DFT results

otherwise hydrogen-terminated Si(110) surface, band of the Si-H stretch of SiH bonded to Ge and two Si (one mode per cell) beside the reacting site before the step Si2H6(g) → Si2H5* + H* (at two bonded surface atoms (bare Ge and bare Ge)), 1.3 nm² supercell by r2SCAN+rVV10 (remark: not checked against measurements) => infrared band strength per cell for out-of-plane polarisation 10 km/mol
InGaZnO₄ (amorphous, surface OH: 6.9 nm⁻²), band of the O-H stretch of weakly hydrogen-bonded OH bonded to Ga (one mode per cell) at the reacting site before the step O-H* + WF6 → O-WF5* + HF, 1.2 nm² supercell by DFT (PBEsol) (remark: not checked against measurements; one small patch, and a learned potential made the glass; rough, from few k-points) => sum of the two in-plane components of the infrared intensity per cell 430 km/mol
α-cristobalite SiO₂(101) slab bearing 4.9 single silanols (≡Si-OH) per square nanometer of surface, band of the O-H stretch of weakly hydrogen-bonded OH bonded to Si (the 3rd highest in wavenumber of 3 such; one mode per cell) at the reacting site after the step Hf-O-H* + ZrCl4 → Hf-O-ZrCl3* + HCl (earlier: HfCl4 binds at O-H and loses Cl as HCl, then H2O replaces the grafted group's Cl with OH, releasing HCl (three times)), 1.6 nm² supercell by r2SCAN+rVV10 (remark: not checked against measurements; the product may have lower forms) => infrared band strength per cell for out-of-plane polarisation 170 km/mol
hydroxylated monoclinic HfO2(-111), with 2.3 terminal OH and 2.3 bridging OH per nm², band of the bend of OH bonded to Ga and Hf (the lower in wavenumber of 2 such; one mode per cell) at the reacting site after the step O-H* + GaEt3 → O-GaEt2* + C2H6, 1.3 nm² cell by r2SCAN+rVV10 (remark: not checked against measurements; the product may have lower forms) => infrared band strength per cell for out-of-plane polarisation 4.1 km/mol
bare Ru(0001), band of the up-and-down vibration of H bonded to three Ru (one mode per cell) at the reacting site before the step NMe2* + H* → HNMe2 (earlier: HNMe2 dissociates at a bond to H), 1.0 nm² cell by DFT (PBEsol) (remark: not checked against measurements) => infrared band strength per cell for out-of-plane polarisation 0.1 km/mol
bare (0001) surface of β-Si₃N₄, band of the antisymmetric C-H stretch of CH3 bonded to N (the highest in wavenumber of 3 such; one mode per cell) at the reacting site after the step SiMe3(NMe2) → SiMe3* + NMe2*, 1.5 nm² supercell by DFT (PBEsol) (remark: not checked against measurements; the product may have lower forms) => infrared band strength per cell for out-of-plane polarisation 0.0 km/mol
pristine Mo(110), band of the umbrella of CH3 bonded to C (mixed with the antisymmetric deformation of CH3 bonded to C; the higher in wavenumber of 2 such; one mode per cell) at the reacting site before the step Et* → CH2=CH2* + H* (earlier: Et is adsorbed alone), 1.1 nm² supercell by DFT (PBEsol) (remark: not checked against measurements) => infrared band strength per cell for out-of-plane polarisation 2.7 km/mol
bare TiN(100), band of the Mo-O stretch of O bonded to Mo and Ti (the higher in wavenumber of 2 such; one mode per cell) at the reacting site after the step MoO2Cl2 → MoO2Cl* + Cl*, 1.2 nm² cell by rev-vdW-DF2 (remark: not checked against measurements; the product may have lower forms) => infrared band strength per cell for out-of-plane polarisation 12 km/mol
hydroxylated monoclinic ZrO2(-111), with 4.5 bridging OH per nm², band of the bend of OH bonded to two Zr (the lower in wavenumber of 2 such; one mode per cell) at the reacting site before the step O-HfCl3* + H2O → O-HfCl2(OH)* + HCl (earlier: HfCl4 binds at O-H and loses Cl as HCl), 1.3 nm² cell by rev-vdW-DF2 (remark: not checked against measurements) => infrared band strength per cell for out-of-plane polarisation 45 km/mol
Ir(111) with fcc-site O at one-quarter-monolayer coverage in a (2×2) arrangement, band of the C-H stretch of CH bonded to two C and Ru (the higher in wavenumber of 2 such; 8 modes per cell) at the reacting site after the step RuCp2 → C10H9Ru* + H* (RuCp2 dissociates at a C-H bond of a ring), 1.0 nm² supercell by r2SCAN+rVV10 (remark: not checked against measurements; the product may have lower forms) => infrared band strength per cell for out-of-plane polarisation 17 km/mol
clean Ge(100)-p(2×2) with buckled dimers, band of the Mo-O stretch of O bonded to Mo (one mode per cell) at the reacting site before the step MoO2Cl* → MoO2* + Cl* (earlier: MoO2Cl2 dissociates at its bond to Cl), 1.3 nm² supercell by DFT (PBEsol) (remark: not checked against measurements) => infrared band strength per cell for out-of-plane polarisation 0.7 km/mol
bare Rh(111), band of the antisymmetric deformation of CH3 bonded to Al (mixed with the antisymmetric deformation of CH3 bonded to Al and Rh; 2 modes per cell) at the reacting site before the step Cl* + AlMe2* → AlMe2Cl (earlier: AlMe2Cl monomer dissociates at its bond to Cl), 1.0 nm² cell by r2SCAN+rVV10 (remark: not checked against measurements) => infrared band strength per cell for out-of-plane polarisation 0.0 km/mol
hydroxylated α-Al2O3(0001), with 15.3 bridging OH per nm², band of the twist of CH2 bonded to C and Si (mixed with the rock of CH3 bonded to C; one mode per cell) at the reacting site after the step O-H* + Si(nPr)Cl3 → O-Si(nPr)Cl2* + HCl, 1.4 nm² cell by rev-vdW-DF2 (remark: not checked against measurements; the product may have lower forms) => infrared band strength per cell for out-of-plane polarisation 16 km/mol
Si₀.₅Ge₀.₅(100), with OH on each dimer's Si and H on its Ge, on alternate sides of the row, band of the bend of GeH bonded to three Si (2 modes per cell) at the reacting site before the step O-H* + MoO2Cl2 → O-MoO2Cl* + HCl, 1.2 nm² supercell by DFT (PBEsol) (remark: not checked against measurements; one random arrangement of the alloy; rough, from few k-points) => sum of the two in-plane components of the infrared intensity per cell 660 km/mol